Computed values

At the rev-vdW-DF2 level, the reaction HCO* → CO* + H* on Al-terminated γ-TiAl(110) shows a C-H distance in the transition state (breaking bond) of 1.55 Å, a magnitude of the transition state's imaginary frequency (rigid slab) of 806 cm-1, a net Bader charge on the adsorbate in the transition state of -2.19 e and a zero-point correction to the forward barrier of -0.15 eV.